We ran PET-OMat-S (machine-learned potential) on Ag4MoTe4 (I-42m, no. 121) and found that its shear modulus (Hill average) is 8.84 GPa, its Young's modulus (Hill average) is 24.34 GPa, its elastic constant C11 is 41.33 GPa, its elastic constant C12 is 27.99 GPa, its elastic constant C13 is 28.62 GPa and its elastic constant C33 is 42.62 GPa. When FeNiSe (P-3m1, no. 164) is calculated with rSCAN, the density of states within about 0.2 eV of the Fermi level is 0.564 states/eV per atom, the spin polarisation near the Fermi level is 4.79 % and the largest spin moment on one atom is 2.939 μB.